First-principles data

| Formula | Space group | Method | Neptunium 6d occupation number per atom | Band center ε_6d − E_VBM of occupied Np states [eV] | Neptunium 5f occupation number per atom | Band center ε_5f − E_VBM of occupied Np states [eV] | Oxygen 2p occupation number per atom | Band center ε_2p − E_VBM of occupied O states [eV] |
|---|---|---|---|---|---|---|---|---|
| trigonal Ba3CeNp2O9 (barium cerium neptunium oxide) | P-3m1, No. 164 | r2SCAN+U | 1.5 | -4.17 | 3.8 | -0.89 | 4.8 | -3.30 |